Calculated properties

1. orthorhombic CaIrPb2 [Cmcm], (001)-plane biaxial strain: +2%, cell clamped out of plane: HSE06 calculated band gap 0.00 eV
2. orthorhombic Sn3Mg2Se2Te3 [Immm], (001) biaxial strain, ε = -0.75%: PBEsol volume 27.0 Å³ per atom
3. monoclinic CrIr2 [Cm]: PBEsol density of states within about 0.2 eV of the Fermi level 0.812 states/eV per atom
4. tetragonal Ba2CdSe2F2 [P-4m2], under +3.6% shear between [100] and [001]: WC energy relative to the unstrained cell 3.096 meV/atom, shear stress 1.130 GPa
5. C10H10I4N2Zn [P21/c]: r²SCAN+D3(BJ)-ATM calculated band gap 1.38 eV
6. Nb4Co3Ni3Ti2 [Pm]: r²SCAN mean distance from the Ti site to its 6 nearest neighbours 2.438 Å
7. orthorhombic NiAgCuAl [Pmmm]: MACE-MPA-0 (machine-learned potential) formation energy -0.14 eV per atom
8. tetragonal Ti2Fe2In [P4/mbm]: PBEsol+SOC density of states within about 0.2 eV of the Fermi level 0.909 states/eV per atom, largest spin moment on one atom 1.520 μB, largest orbital moment on one atom, in size 0.053 μB